{"formula": "hydroxylated wurtzite ZnO(0001) with a bridging OH density of 5.6 × 10¹⁴ cm⁻²", "case": "surface Zn atom (bonded to 3 O, and to Cl of the adsorbate; 1.3 Å below the adsorbate-free surface's top heavy atom) beside the adsorbed product of the step O-H* + GaCl3 → O-GaCl2* + HCl, adsorbate coverage of 0.92 per nm²", "xc": "HSE06 ΔSCF on r2SCAN+rVV10 geometries", "remark": "its lab check passed, but had no case like this; the slab has an unscreened polarization field; the slab's own field lowers the top's lines by roughly 0.2 eV against the substrate's; its calibration, in a metal, may not carry over; the product may have lower forms", "E_B(Zn 2p3/2) (adsorbate-free surface E_vac = 0, calibrated to one experimental line) [eV]": 1024.78}